Simulation summary

Pt5AgSn2 intermetallic in P4/mmm / DFT-r2SCAN / modulus of rigidity: 45 GPa / E: 125 GPa
dysprosium nickel silicide (DyNi4Si) in Cmmm / DFT-r2SCAN / modulus of rigidity: 79 GPa / E: 206 GPa
Sc6WO12 in R-3, Mg on Sc's site / the study of a defect (r2SCAN, against HSE06's band edges) / dopant formation energy ΔE_f at E_F = E_VBM + E_g/2: 0.55 eV
LaSc2O4 in C2/m / DFT-r2SCAN / ρ: 5.42 g/cm³ / signed distance to the hull of all other phases (positive above): 85 meV/atom / total DOS at the Fermi energy: 0.22 per eV per atom